{"compound": "L12 MgAg3", "space_group": "Pm-3m", "method": "SevenNet-0 (machine-learned potential)", "enthalpy of formation [eV/atom]": -0.16}
{"compound": "CoCl2", "system": "sheet, +1% uniaxial strain in its plane, at right angles to a shortest lattice vector", "method": "PBE", "largest local spin magnetic moment μ_spin [μ_B]": 2.468, "energy difference ΔE with respect to the unstrained lattice [meV/atom]": 0.066, "σ2D (uniaxial, tensile positive) [N/m]": 0.334}
{"compound": "N4NbSi2Zr", "space_group": "Cmmm", "method": "PBE", "enthalpy of formation [eV/atom]": -0.40}
{"compound": "AuNi2Sn", "space_group": "Cmcm", "system": "+2.4% uniaxial strain along [100]", "method": "PBEsol", "maximum first-shell bond length around tin [angstrom]": 3.120, "average lateral strain [%]": -1.047}
{"compound": "BiOBr", "space_group": "Pnma", "system": "+2.25% biaxial strain in the (001) plane, other dimensions held", "method": "PET-OMat-S (machine-learned potential)", "energy difference ΔE with respect to the unstrained lattice [meV/atom]": 4.586, "avg. in-plane stress (+ = tension) [GPa]": 1.272}
{"compound": "GeO4Zr", "space_group": "P-4m2", "method": "PBEsol", "computed direct band gap [eV]": 1.084}
{"compound": "HgSSeZn", "space_group": "P3m1", "system": "-4.5% biaxial strain in the (0001) plane, other dimensions held", "method": "SevenNet-0 (machine-learned potential)", "energy difference ΔE with respect to the unstrained lattice [meV/atom]": 39.61, "avg. in-plane stress (+ = tension) [GPa]": -6.275}
{"compound": "GeSi2Sn", "space_group": "P-4m2", "system": "+1.5% biaxial strain in the (001) plane, other dimensions held", "method": "LDA", "energy difference ΔE with respect to the unstrained lattice [meV/atom]": 5.287, "avg. in-plane stress (+ = tension) [GPa]": 2.328}
{"compound": "CCa4I4", "space_group": "I4/mmm", "system": "at 3 GPa", "method": "PBEsol", "volume per atom [Å³ per atom]": 26.4}
{"compound": "δ1-MoN", "system": "-3% biaxial strain in the (10-10) plane", "method": "PBE", "lowest zone-center optical phonon frequency (negative if imaginary) [1/cm]": 515.2}
{"compound": "GeSe8Sn3", "space_group": "P2/m", "system": "+2% uniaxial strain along [100], other dimensions held", "method": "LDA", "computed VBM–CBM gap [eV]": 0.00}
{"compound": "BaF2", "space_group": "Fm-3m", "system": "on the lattice of SrF2", "method": "HSE06", "computed direct band gap [eV]": 9.596, "experiment": "unstrained BaF2 (fluorite, Fm-3m): smallest direct gap 11.0 eV (single crystal, Γ15-Γ1 interband transition, above exciton peak, reflection spectra)"}